Task: estimate the r2SCAN (VASP) result for Cu_Au at the (111) CTB in cubic Au (Fm-3m) (relative to its site in the bulk) (remark: not checked against measurements).
Answer: site energy (0.0 Å from the fault's middle, in hexagonal stacking) 0.016 eV, site energy (2.4 Å from the fault's middle, in cubic stacking) 0.010 eV and site energy (4.8 Å from the fault's middle, in cubic stacking) -0.001 eV

Q: What does HSE06 on r2SCAN geometries (VASP) give for zinc replacing aluminum at the intrinsic stacking fault on the (111) plane in cubic AlN (F-43m) (charge -1, relative to its site in the bulk on the polar fault's lower-energy side) (remark: not checked against measurements; uncertain by about 0.02 eV from the potential step across the fault)?
A: The site energy (0.3 Å from the fault's middle towards the cation face, in hexagonal stacking) is 0.371 eV, the site energy (2.2 Å from the fault's middle towards the anion face, in hexagonal stacking) is 0.087 eV and the site energy (4.7 Å from the fault's middle towards the anion face, in cubic stacking) is -0.013 eV.

Task: estimate the DFT-PBEsol result for silicon as a solute on the (110) face of cubic W (Im-3m) (unreconstructed, with the step along [1-11], on the vicinal (5 4 -1) surface with terraces 11.6 Å wide, one Si per 8.2 Å of step, relative to Si in place of a top-layer W atom in the terrace's middle) (remark: not checked against measurements).
Answer: site energy (in place of a step-edge W atom) -0.39 eV, site energy (in place of a top-layer W atom at the step's foot) 1.09 eV, site energy (attached to the step as an adatom, with the extra W atom at the bulk's energy) -0.28 eV and site energy (as an adatom on the terrace, with the extra W atom at the bulk's energy) 0.39 eV

Q: What does PBEsol on rescaled r2SCAN geometries (VASP) give for copper interstitial at an intrinsic-type stacking fault with (111) fault plane in cubic C (Fd-3m) (charge +1, relative to its lowest site in the bulk) (remark: not checked against measurements)?
A: The site energy (1.1 Å from the fault's middle, beside 6 C) is -1.199 eV.

Task: estimate the r2SCAN (VASP) result for Ni_Al at the (111) CTB in cubic ScAl₃ (Pm-3m) (a mirror twin, relative to its site in the bulk) (remark: not checked against measurements).
Answer: site energy (0.0 Å from the fault's middle, beside 8 Al and 4 Sc) -0.170 eV, site energy (2.3 Å from the fault's middle, beside 8 Al and 4 Sc) 0.048 eV and site energy (4.7 Å from the fault's middle, beside 8 Al and 4 Sc) 0.001 eV

Task: estimate the PBEsol on rescaled r2SCAN geometries (VASP) result for oxygen on an arsenic site at an antiphase domain boundary lying on (110) in cubic GaAs (F-43m) (after sliding sideways from the ideal structure, charge +1, relative to its site in the bulk) (remark: not checked against measurements; the reference site may not be converged; the charge may not stay on the guest).
Answer: site energy (1.1 Å from the fault's middle, beside 1 As and 3 Ga) -0.155 eV and site energy (3.0 Å from the fault's middle, beside 4 Ga) -0.225 eV

Q: What does RPBE on rescaled r2SCAN geometries (VASP) give for In_Ag at the (111) CTB in cubic Ag (Fm-3m) (relative to its site in the bulk) (remark: not checked against measurements)?
A: The site energy (0.0 Å from the fault's middle, in hexagonal stacking) is -0.014 eV and the site energy (2.4 Å from the fault's middle, in cubic stacking) is -0.003 eV.

Q: What does r2SCAN+rVV10 on rescaled PBEsol geometries give for the solute Au on the (100) surface of Cu (Fm-3m) (unreconstructed, with the step along [011], on the vicinal (9 -1 1) surface with terraces 11.4 Å wide, one Au per 7.6 Å of step, relative to Au in place of a top-layer Cu atom in the terrace's middle) (remark: not checked against measurements)?
A: The site energy (in place of a step-edge Cu atom) is -0.04 eV, the site energy (in place of a top-layer Cu atom at the step's foot) is 0.10 eV, the site energy (attached to the step as an adatom, with the extra Cu atom at the bulk's energy) is 0.18 eV and the site energy (as an adatom on the terrace, with the extra Cu atom at the bulk's energy) is 0.59 eV.